{"compound": "nitrogen substituting for oxygen in amorphous InGaZnO₄", "system": "at an O site originally bonded to Ga at 1.89 Å, Zn at 1.95 Å, In at 2.12 Å", "method": "r²SCAN", "remark": "a learned potential made the glass; not checked against measurements, and a related check on crystals missed; a single hole may be bound too weakly; one site in one model", "transition level below conduction band (0/-1) [eV]": 0.58, "transition level above valence band (0/-1) [eV]": 0.71}
{"compound": "Ru(0001) slab with an ordered (2×2) overlayer of O adatoms in threefold hcp positions (¼ monolayer)", "system": "surface O atom (bonded to H and 2 Ru; donating an H bond to O; 0.5 Å above the adsorbate-free surface's top heavy atom) beside reacted MeSO3H (split into CH3O3S (on Ru) and H (on O)), coverage 0.99 per nm²", "method": "r²SCAN ΔSCF on r²SCAN+rVV10 geometries", "remark": "its lab check passed, but had no case like this; other products may be lower", "core-level O 1s binding energy (from the Fermi level, calibrated to one measured line) [eV]": 530.61}
{"compound": "clean W(110) surface", "system": "reaction Mo(CO)6 → Mo(CO)6* (between the inhibitors) at a full inhibitor layer of isopropanol (bound by iPrOH → C3H7O* + ½ H2; 4.0 per nm²), 1.48 nm² cell", "method": "optB88-vdW//r²SCAN+rVV10", "remark": "not checked against measurements; the inhibitors move aside, over an unknown barrier; the top may be a constrained point on the way into the layer", "transition-state energy (relative to the separated reactants) [eV]": 0.93, "activation barrier (from the adsorbed state) [eV]": 1.52}
{"compound": "rutile SnO2", "space_group": "P42/mnm", "system": "Mg on Sn's site, charge +1, spin 3/2, about Cs symmetry, nucleus: Sn with 6 O at 2.02 to 2.08 Å, 3.61 Å from the atom with the most spin, mean of 2 alike", "method": "PBEsol on HSE06 geometries", "remark": "a lower, rearranged state exists; the ground state is unsure; not a gapped ground state in this method", "net spin on the atom (in its Voronoi cell) [electrons]": -0.002}